Calculations on Ce1 Cu2 P4 Y1 Zn2 (space group Pm, #6) (1/1 superlattice) with PBE yield a mean distance from Ce to its 12 nearest neighbours of 3.119 Å and a mean distance from Y to its 12 nearest neighbours of 3.103 Å.